Computed values

We ran HSE06 on S on O's site next to Sr on Hf's site in monoclinic HfO2 (P21/c) (charge -1, spin 1/2, on the O site with 3 Hf at a mean 2.08 Å, about C1 symmetry, nucleus: Hf with 6 O at 2.02 to 2.21 Å and 1 S at 2.49 Å, 2.49 Å from the atom with the most spin) (remark: this charge is never the stable one) and found that its spin density integrated over the atom's Voronoi cell is 0.001 electrons and its d contribution to the site's PAW-sphere spin magnetisation is -0.001 electrons.
We ran r2SCAN on HSE06 geometries on a complex of a chlorine dopant on a carbon site and a vanadium dopant on a silicon site in 4H-SiC (4H polytype, charge +2, spin 1, on the quasi-cubic site of C and the quasi-cubic site of Si, about C3v symmetry, nucleus: C with 3 Si at 1.84 to 1.85 Å and 1 V at 1.98 Å, 1.98 Å from the atom with the most spin, mean of 3 alike) and found that its spin density integrated over the atom's Voronoi cell is 0.006 electrons.